DFT results

With r²SCAN+rVV10, we obtain for V_Se⁰ (site 3 of 4) in KCr5Se8 [C2/m, no. 12] (simulation box of 28 atoms) a net μ_spin per cell of 32 μB and a maximum local spin moment of 3.419 μB. Calculations on V_Zn⁰ (6-fold site) in MgZn2WO6 [R3, no. 146] (simulation box of 40 atoms) with TASK yield a net μ_spin per cell of 1.999 μB and a maximum local spin moment of 0.180 μB. With r²SCAN+rVV10, we obtain for Fe_Mo in ε-MoO3 (site fraction 1/8) (remark: doubtful) a net μ_spin per cell of 4 μB. Calculations on Y substituting for Ca in Ca2LaAgF8 [I4/mmm] (1 in 4) with r²SCAN (remark: doubtful) yield a net μ_spin per cell of 0.333 μB and a maximum local spin moment of 0.033 μB. With PBEsol, we obtain for Si_V in high-pressure δ-V2O5 (site fraction 1/8) a net μ_spin per cell of 0.999 μB and a maximum local spin moment of 0.407 μB. With PBEsol, we obtain for Pb_In (site 1 of 2) in Sc4NiIn3 [P4/mmm, no. 123] (site fraction 1/12) (remark: doubtful) a net μ_spin per cell of 3.521 μB. Calculations on H_i⁰ in α-CuP2O4H4 (simulation box of 44 atoms) with r²SCAN+D3(BJ) yield a net μ_spin per cell of 3 μB and a maximum local spin moment of 0.706 μB. With PBEsol, we obtain for Fe substituting for Co in HCoOCl [P63mc] (12.5% Fe) a net μ_spin per cell of 25 μB and a maximum local spin moment of 3.642 μB. With HSE06, we obtain for Bi_Sn in Cd2SnGeP4 [I-4, no. 82] (site fraction 1/4) (remark: doubtful) a net μ_spin per cell of 0.500 μB and a maximum local spin moment of 0.053 μB. With r²SCAN, we obtain for a neutral Ni vacancy (site 1 of 4) in MgNi9Ge2 [P4/mmm] (48-atom cell) (remark: doubtful: two programs disagree under PBEsol) a net μ_spin per cell of 8.505 μB. With LDA+U, we obtain for Cr_Nb in tetragonal KNbO3 (dopant: Cr, 16.7%) a net μ_spin per cell of 1 μB and a maximum local spin moment of 1.223 μB. With HSE06, we obtain for Ga_Sn in MgSnN2 [I-42d, no. 122] (site fraction 1/8) (remark: doubtful) a net μ_spin per cell of 1 μB.